Computed values

crystal, space group, system, theory, remark, IP [eV]
cubic RaPo(110) surface, Fm-3m, 12.9 Å film, r2SCAN, -, 3.81
cubic CoPTe(001) surface, P2_13, 11.5 Å film, r2SCAN+rVV10, -, 4.94
RbLiGeF6, P312, "(11-20) surface, 10.4 Å film", LDA, -, 6.93
monoclinic Pb2RuBiO6(001) surface, P2_1/c, 16.6 Å film, HSE06, not the ground state, 5.20
BaCaSn, -, "(001)-oriented slab, about 10 Å thick, with Mg for the outermost Ba", r2SCAN, -, 3.22
rhombohedral KHS (potassium sulfhydrate), R3m, "(11-20) surface, 7.4 Å film", HSE06, -, 5.43
rhombohedral Sn3PtS8, R-3m, "two-dimensional structure, 1 layer", TM, -, 6.53
orthorhombic SrYAgSTe2(010) surface, Cmcm, 7.1 Å film, r2SCAN+D3(BJ), -, 4.00
LaAuSTe, R-3m, "sheet, 1 layer", vdW-DF, -, 5.03
tetragonal La2Y4Sn3O2(101) surface, I4/mmm, 9.1 Å film, r2SCAN+rVV10, -, 2.71
trigonal CdCo2F6(10-10) surface, P-31m, 9.0 Å film, HSEsol, -, 7.20
θ-Al2O3, C2/m, "(100) surface, 17.2 Å film", LDA, -, 7.07
monoclinic InGaNAs(010) surface, Cm, 7.4 Å film, r2SCAN+rVV10, -, 4.72
tetragonal Ca3W2N6(101) surface, I4/mmm, 11.4 Å film, PBEsol, -, 4.05
monoclinic CuCd2InSe4(010) surface, Cm, 10.5 Å film, HISS, -, 5.91
cubic RbBaHgBi(110) surface, F-43m, 11.9 Å film, r2SCAN, -, 2.79